According to PBE, MnSiO₄ (Cmmm, #65) has a magnetic moment per atom of 0.00 Bohr magnetons per atom.
According to LAK, FePtPd₆ (P4/mmm, #123) has a magnetic moment per atom of 0.69 Bohr magnetons per atom.
At the LDA (VWN) level, Co2SiGe (P4/mmm) shows a magnetic moment per atom of 0.24 Bohr magnetons per atom.
At the HSE03 level, YFeO₃ (Pm3̄m, #221) shows a magnetic moment per atom of 1.00 Bohr magnetons per atom.
According to r²SCAN, CsFe₂F₇ (I4/mcm, #140) has a magnetic moment per atom of 0.00 Bohr magnetons per atom.
At the PBE+U level, Mn₃TeO₆ (R3̄, #148) shows a magnetic moment per atom of 0.00 Bohr magnetons per atom.
According to PBE, PtCo₃SiS₂ (R3̄m, #166) (at 10 gigapascals) has a magnetic moment per atom of 0.31 Bohr magnetons per atom.
According to WC, FeCo₂ (P6̄m2, #187) has a magnetic moment per atom of 1.27 Bohr magnetons per atom.
According to LDA, Fe₃NiB₂ (Cmcm, #63) (+2% biaxial strain parallel to (001)) has a magnetic moment per atom of 1.08 Bohr magnetons per atom.
At the LDA (VWN) level, Mn₂PtGa (Pmmm, #47) shows a magnetic moment per atom of 0.00 Bohr magnetons per atom.
At the r²SCAN level, Sr₂MnV₂O₉ (P2₁, #4) shows a magnetic moment per atom of 0.21 Bohr magnetons per atom.
At the HSE06 level, KNaFeF₄ (Amm2, #38) (lattice fixed to that of KNaMnF₄) shows a magnetic moment per atom of 0.00 Bohr magnetons per atom.
At the r²SCAN level, La₂ScTiO₆ (P4/mmm, #123) (at 1.5 gigapascals) (remark: doubtful) shows a magnetic moment per atom of 0.09 Bohr magnetons per atom.
At the PBEsol level, Co₂AgCu (Cm, #8) shows a magnetic moment per atom of 0.80 Bohr magnetons per atom.
At the r²SCAN level, Ag₂V₉O₁₉ (C2/m, #12) shows a magnetic moment per atom of 0.30 Bohr magnetons per atom.
According to PBE, Ca₄Mn₄P₃ (Cmcm, #63) has a magnetic moment per atom of 0.00 Bohr magnetons per atom.